- AlSiCN (P3m1), interstitial Fe: the study of a defect (r²SCAN, against HSE06's band edges) ΔE_f of the defect at midgap under optimal growth conditions for its formation 5.83 eV, midgap interstitial formation energy E_form relative to the elemental phase 5.74 eV
- O20SnTi9 (C2/m, no. 12), Ta incorporated on the Ti sublattice: the study of a defect (r²SCAN, against HSE06's band edges, with one trapped carrier's self-interaction removed) ΔE_f of the defect at midgap under optimal growth conditions for its formation -0.96 eV
- In2MgN2 (R-3m, no. 166), Fe interstitial: the study of a defect (r²SCAN, against HSE06's band edges) ΔE_f of the defect at midgap under optimal growth conditions for its formation 2.14 eV, midgap interstitial formation energy E_form relative to the elemental phase 1.95 eV
- ordered InAs0.75P0.25 (P-43m, no. 215), Mg interstitial: the study of a defect (r²SCAN+rVV10, against HSE06's band edges) ΔE_f of the defect at midgap under optimal growth conditions for its formation 0.58 eV, midgap interstitial formation energy E_form relative to the elemental phase -0.30 eV
- zinc cyanamide (I-42d, no. 122), Cu interstitial: the study of a defect (r²SCAN, against HSE06's band edges) ΔE_f of the defect at midgap under optimal growth conditions for its formation 2.51 eV, midgap interstitial formation energy E_form relative to the elemental phase 2.13 eV
- MgP2 (Pna2_1, no. 33), Ti incorporated on the P sublattice: the study of a defect (r²SCAN, against HSE06's band edges) ΔE_f of the defect at midgap under optimal growth conditions for its formation 3.50 eV, mid-gap defect formation energy minimised over sites and allowed chemical potentials 3.50 eV
- 6H-silicon carbide (P6_3mc, no. 186), Al incorporated on the Si sublattice: the study of a defect (r²SCAN, against HSE06's band edges, with one trapped carrier's self-interaction removed) ΔE_f of the defect at midgap under optimal growth conditions for its formation 0.72 eV
- Cd2ZnTe3 (Cc), Cu on Cd's site: the study of a defect (r²SCAN+rVV10, against HSE06's band edges) ΔE_f of the defect at midgap under optimal growth conditions for its formation 0.15 eV, mid-gap defect formation energy minimised over sites and allowed chemical potentials 0.15 eV
- Li8Nb7O24Ta (R3, no. 146), In incorporated on the Ta sublattice: the study of a defect (r²SCAN, against HSE06's band edges, with one trapped carrier's self-interaction removed) ΔE_f of the defect at midgap under optimal growth conditions for its formation 1.32 eV
- CdCu2S2Se2Sn (C2, no. 5), Pd interstitial: the study of a defect (r²SCAN, against HSE06's band edges) ΔE_f of the defect at midgap under optimal growth conditions for its formation 1.60 eV, midgap interstitial formation energy E_form relative to the elemental phase 0.94 eV
- ordered Mg0.75Cd0.25S (P-43m, no. 215), Mo incorporated on the Mg sublattice: the study of a defect (r²SCAN, against HSE06's band edges) ΔE_f of the defect at midgap under optimal growth conditions for its formation 2.14 eV
- AsGaSZn (R3m, no. 160), Ni incorporated on the Ga sublattice: the study of a defect (r²SCAN, against HSE06's band edges) ΔE_f of the defect at midgap under optimal growth conditions for its formation 1.04 eV
- Ga2O5Zn2 (R3m, no. 160), Cl interstitial: the study of a defect (r²SCAN, against HSE06's band edges) ΔE_f of the defect at midgap under optimal growth conditions for its formation 3.95 eV, mid-gap formation enthalpy ΔH_f of the Cl interstitial (Δμ_Cl = 0 relative to the element) 2.75 eV
- Ag2GeHgSTe3 (Cm, no. 8), Li interstitial: the study of a defect (r²SCAN+rVV10, against HSE06's band edges) ΔE_f of the defect at midgap under optimal growth conditions for its formation 0.73 eV, midgap interstitial formation energy E_form relative to the elemental phase -1.46 eV
- pseudowollastonite-type strontium metasilicate, Cu interstitial: the study of a defect (r²SCAN, against HSE06's band edges) ΔE_f of the defect at midgap under optimal growth conditions for its formation 1.74 eV, mid-gap formation enthalpy ΔH_f of the Cu interstitial (Δμ_Cu = 0 relative to the element) 1.74 eV
- Al2GeTe (I-42d, no. 122), As incorporated on the Te sublattice: the study of a defect (r²SCAN, against HSE06's band edges) ΔE_f of the defect at midgap under optimal growth conditions for its formation 0.26 eV